Calculated properties

compound & symmetry & system & theory & minimum direct energy gap Eg from HSE06-based G₀W₀ [eV] & excess of the smallest direct quasiparticle bandgap over the fundamental one in one-shot GW from HSE06 [eV] \\
\hline
ZnGa₂GeP₄ & I4̄ & start: HSE06 & G0W0@HSE06 & 2.14 & 0.19 \\